Simulation summary

[r²SCAN] orthorhombic WSnS₃Se (Imm2), (110) slab, 10.2 Å thick: near-Fermi-level density of states (DOS, window half-width ≈ 0.2 eV) = 0.332 states/eV per atom
[r2SCAN+SOC] tetragonal PdAl₄Si (I4₁/amd), (110) slab, 6.3 Å thick: near-Fermi-level density of states (DOS, window half-width ≈ 0.2 eV) = 0.329 states/eV per atom
[r²SCAN] lacunar spinel V₄GeSe₈ (F4̄3m), (001) slab, 15.1 Å thick: near-Fermi-level density of states (DOS, window half-width ≈ 0.2 eV) = 0.263 states/eV per atom, spin polarization P close to the Fermi level = -53.81 %, maximum local spin moment = 1.282 Bohr magnetons
[PBEsol] tetragonal Au₅Cu₄Ge (P4/mmm), (110) slab, 6.6 Å thick (remark: doubtful): near-Fermi-level density of states (DOS, window half-width ≈ 0.2 eV) = 0.383 states/eV per atom
[HSE06] tetragonal CaMgLa₂ (P4/mmm), (110) slab, 5.7 Å thick (remark: doubtful): near-Fermi-level density of states (DOS, window half-width ≈ 0.2 eV) = 0.747 states/eV per atom
[HSE06] orthorhombic Zr₂Zn₃ (Cmcm), (001) slab, 4.2 Å thick: near-Fermi-level density of states (DOS, window half-width ≈ 0.2 eV) = 0.747 states/eV per atom
[LDA] BaLaNi2As2 (P-3m1): near-Fermi-level density of states (DOS, window half-width ≈ 0.2 eV) = 0.482 states/eV per atom
[r²SCAN] orthorhombic YAu₃ (Pmmn), (001) slab, 5.1 Å thick: near-Fermi-level density of states (DOS, window half-width ≈ 0.2 eV) = 0.370 states/eV per atom
[HSE06] tetragonal Sr₂PdIn₂Sn₄ (I4/mmm), (101) slab, 17.0 Å thick: near-Fermi-level density of states (DOS, window half-width ≈ 0.2 eV) = 0.380 states/eV per atom
[HSE06] tetragonal CaGa₄ (I4/mmm), (100) slab, 13.0 Å thick: near-Fermi-level density of states (DOS, window half-width ≈ 0.2 eV) = 0.226 states/eV per atom
[r2SCAN+SOC] rhombohedral ordered Ba₀.₅Sr₀.₅F (R3̄m), (112̄0) slab, 8.8 Å thick: near-Fermi-level density of states (DOS, window half-width ≈ 0.2 eV) = 0.318 states/eV per atom
[PBEsol] tetragonal MgZr₃Co₂ (P4/mmm), (101) slab, 8.8 Å thick: near-Fermi-level density of states (DOS, window half-width ≈ 0.2 eV) = 1.092 states/eV per atom, spin polarization P close to the Fermi level = -6.00 %, maximum local spin moment = 0.705 Bohr magnetons